Calculated properties

compound, case, method, remark, result
TaCl3 adsorbed on the N termination of epsilon-TaN(10-11), -, RPBE//rev-vdW-DF2, "the same calculation in rev-vdW-DF2 missed its lab check; may be bound too weakly, as this method favours another spin", "energy of adsorption (negative = exothermic) -4.17 eV; formation energy relative to Ta(s), HCl(g) and H2(g) -4.36 eV"
"SiH(NMe2)3 adsorbed on chlorinated monoclinic HfO2(-111), with 2.3 terminal Cl and 6.9 bridging Cl per nm²", "molecular adsorbate, areal density 0.76 nm⁻²", RPBE-D3//r2SCAN+rVV10, not checked against measurements, "adsorption energy, defined as E(adsorbate/surface) − E(surface) − E(free adsorbate) -0.64 eV"
HI adsorbed on Mo(110) precovered with 8.9 Cl per nm², 1.12 nm² cell, rev-vdW-DF2, this method missed its lab check on clean surfaces, energy of adsorption (negative = exothermic) -0.20 eV
HCOOH adsorbed on bare W(110), "coverage 0.88 per nm², intact", rev-vdW-DF2, the same calculation in r2SCAN+rVV10 missed its lab check, "adsorption energy, defined as E(adsorbate/surface) − E(surface) − E(free adsorbate) -1.81 eV"
SiI3CH2CHCH2 adsorbed on Si-terminated IrSi(011) (axes b < a < c), -, optB88-vdW//rev-vdW-DF2, the same calculation in rev-vdW-DF2 missed its lab check, "energy of adsorption (negative = exothermic) -1.49 eV; formation energy relative to CH4(g), SiH4(g), HI(g) and H2(g) -0.78 eV"
"trifluoroacetylacetone (enol) adsorbed on bare CoSi2(111), ending in a Si-Co-Si trilayer", "molecular adsorbate, areal density 0.91 nm⁻²", vdW-DF2, "not checked against measurements; distant slab atoms move, so it may depend on the cell's size", "adsorption energy, defined as E(adsorbate/surface) − E(surface) − E(free adsorbate) -0.52 eV"
GeCl4 on the 2×1 reconstructed Si(100) surface terminated by one Cl per dimer atom, "molecular adsorbate, areal density 0.85 nm⁻²", RPBE-D3//r2SCAN+rVV10, not checked against measurements, "adsorption energy, defined as E(adsorbate/surface) − E(surface) − E(free adsorbate) -0.26 eV"
adsorbed TiF4 on the Al-terminated γ-TiAl(110) surface, -, rev-vdW-DF2, this method missed its lab check, "energy of adsorption (negative = exothermic) -2.50 eV; formation energy relative to Ti(s), HF(g) and H2(g) -8.21 eV"
NH3 adsorbed on bare rutile TiO2(110), "coverage 0.87 per nm², intact", RPBE-D3//r2SCAN+rVV10, depends on the slab's thickness, "adsorption energy, defined as E(adsorbate/surface) − E(surface) − E(free adsorbate) -1.24 eV"
atomic Cl adsorbed on Ru/Si-terminated CsCl-type RuSi(110), -, RPBE//rev-vdW-DF2, the same calculation in rev-vdW-DF2 missed its lab check, energy of adsorption (negative = exothermic) -2.52 eV; formation energy w.r.t. HCl(g) + H2(g) -0.32 eV
Ta(NMe2)5 adsorbed on bare Ir(111), "molecular adsorbate, areal density 0.98 nm⁻²", r2SCAN+rVV10, "this method missed its lab check; partly dissociated, with a bond stretched by over 18%", "adsorption energy, defined as E(adsorbate/surface) − E(surface) − E(free adsorbate) -2.14 eV"
"B2H6/NiAl(110), clean surface", "molecular adsorbate, areal density 1.08 nm⁻²", r2SCAN+rVV10, "this method missed its lab check; partly dissociated, with a bond stretched by over 18%; at best metastable, as a reacted form is lower in r2SCAN+rVV10", "adsorption energy, defined as E(adsorbate/surface) − E(surface) − E(free adsorbate) -0.31 eV"